First-principles data

| crystal | symmetry | case | theory | result |
|---|---|---|---|---|
| CsN$_{36}$Si$_{18}$Ti$_{2}$W$_{7}$ | P$\bar{6}$m2 | (0001) facet, slab: large | learned potential, on a structure that it relaxed and DFT didn't | machine-learning force field (MLFF) adsorption energy ΔE$_{ads}$ of O at a geometry relaxed only with the MLFF 1.59 eV |
| Rh2FeGa | I4/mmm | (100) surface | learned potential, on a structure that it relaxed and DFT didn't | machine-learning force field (MLFF) adsorption energy ΔE$_{ads}$ of O at a geometry relaxed only with the MLFF 0.36 eV |
| Ga$_{2}$RuSb$_{6}$ | P$\bar{1}$ | (11$\bar{1}$) facet | learned potential, on a structure that it relaxed and DFT didn't | machine-learning force field (MLFF) adsorption energy ΔE$_{ads}$ of O at a geometry relaxed only with the MLFF 0.59 eV; machine-learning force field (MLFF) adsorption energy ΔE$_{ads}$ of S at a geometry relaxed only with the MLFF -0.33 eV; E$_{ads}$(O) − E$_{ads}$(S) from an MLIP (MLIP-relaxed structure, no DFT relaxation) 0.92 eV |
| AsCu$_{3}$ | I$\bar{4}$3d | (110) facet | learned potential, on a structure that it relaxed and DFT didn't | machine-learning force field (MLFF) adsorption energy ΔE$_{ads}$ of O at a geometry relaxed only with the MLFF 1.32 eV |
| N$_{8}$Na$_{2}$Ta$_{5}$ | P2/m | (001) facet | learned potential, on a structure that it relaxed and DFT didn't | machine-learning force field (MLFF) adsorption energy ΔE$_{ads}$ of O at a geometry relaxed only with the MLFF -0.19 eV |
| Hg3MoTe2 | P-6m2 | (0001) surface, slab: large | learned potential, on a structure that it relaxed and DFT didn't | machine-learning force field (MLFF) adsorption energy ΔE$_{ads}$ of O at a geometry relaxed only with the MLFF 2.71 eV; MLIP adsorption energy of OOH at the MLIP-relaxed geometry, without DFT relaxation 4.88 eV; E$_{ads}$(O) − E$_{ads}$(OOH) (ML potential energies and geometry, not DFT-relaxed) -2.17 eV |
| Pd3Cu2Au4Sn | Cmmm | (010) surface | learned potential, on a structure that it relaxed and DFT didn't | machine-learning force field (MLFF) adsorption energy ΔE$_{ads}$ of O at a geometry relaxed only with the MLFF 2.94 eV; MLIP adsorption energy of OH at the MLIP-relaxed geometry, without DFT relaxation 1.27 eV; MLIP adsorption energy of OOH at the MLIP-relaxed geometry, without DFT relaxation 4.83 eV |
| GaSbTe2 | Pnma | (101) surface | learned potential, on a structure that it relaxed and DFT didn't | machine-learning force field (MLFF) adsorption energy ΔE$_{ads}$ of O at a geometry relaxed only with the MLFF 0.28 eV |
| SrIn2P2 | P63/mmc | (10-10) surface | learned potential, on a structure that it relaxed and DFT didn't | machine-learning force field (MLFF) adsorption energy ΔE$_{ads}$ of O at a geometry relaxed only with the MLFF 0.04 eV; machine-learning force field (MLFF) adsorption energy ΔE$_{ads}$ of S at a geometry relaxed only with the MLFF -0.90 eV; E$_{ads}$(O) − E$_{ads}$(S) from an MLIP (MLIP-relaxed structure, no DFT relaxation) 0.94 eV |
| Mo2 N11 Na1 Sc2 Ti6 | R-3m, No. 166 | (0001) slab, slab: large | learned potential, on a structure that it relaxed and DFT didn't | machine-learning force field (MLFF) adsorption energy ΔE$_{ads}$ of O at a geometry relaxed only with the MLFF 1.21 eV |
| Cd$_{15}$PdTe$_{15}$ | Pmn2$_{1}$ | (010) facet | learned potential, on a structure that it relaxed and DFT didn't | machine-learning force field (MLFF) adsorption energy ΔE$_{ads}$ of O at a geometry relaxed only with the MLFF 1.91 eV; machine-learning force field (MLFF) adsorption energy ΔE$_{ads}$ of S at a geometry relaxed only with the MLFF 0.46 eV; E$_{ads}$(O) − E$_{ads}$(S) from an MLIP (MLIP-relaxed structure, no DFT relaxation) 1.46 eV |
| L12 Ag$_{3}$Au | - | (221) facet, slab: large | learned potential, on a structure that it relaxed and DFT didn't | machine-learning force field (MLFF) adsorption energy ΔE$_{ads}$ of O at a geometry relaxed only with the MLFF 2.26 eV; MLIP adsorption energy of OH at the MLIP-relaxed geometry, without DFT relaxation 0.40 eV; E$_{ads}$(O) − E$_{ads}$(OH) (ML potential energies and geometry, not DFT-relaxed) 1.86 eV |
| Au$_{4}$Co$_{10}$Hg$_{4}$Nb$_{11}$Sn$_{11}$ | Amm2 | (001) facet | learned potential, on a structure that it relaxed and DFT didn't | machine-learning force field (MLFF) adsorption energy ΔE$_{ads}$ of O at a geometry relaxed only with the MLFF 2.89 eV; MLIP adsorption energy of OOH at the MLIP-relaxed geometry, without DFT relaxation 4.85 eV; E$_{ads}$(O) − E$_{ads}$(OOH) (ML potential energies and geometry, not DFT-relaxed) -1.96 eV |
| Fe$_{2}$Pd$_{7}$ | P$\bar{3}$1m | (2$\bar{1}$$\bar{1}$1) facet, slab: large | learned potential, on a structure that it relaxed and DFT didn't | machine-learning force field (MLFF) adsorption energy ΔE$_{ads}$ of O at a geometry relaxed only with the MLFF 0.37 eV |